Calculated properties

Calculations on the (011) surface plane of MnP-type palladium monosilicide (sites: 1) with RPA, on RPBE's structures yield an adsorption energy of H in the RPA of -0.58 eV, an adsorption energy of CO in the RPA of -0.15 eV and an adsorption energy of H less that of CO in the RPA of -0.43 eV. Calculations on the (010) surface of Nb2SnB3 [Cmmm] (sites: 1) with RPA, on RPBE's structures yield an adsorption energy of H in the RPA of 0.16 eV. With RPA, on RPBE's structures, we obtain for the (101) surface plane of AlPt4Mn3 [P4/mmm, No. 123] an adsorption energy of H in the RPA of -0.57 eV. With RPA, on RPBE's structures, we obtain for the (11-22) surface plane of PtYAs [P-6m2, No. 187] (sites: 1) an adsorption energy of H in the RPA of -0.51 eV.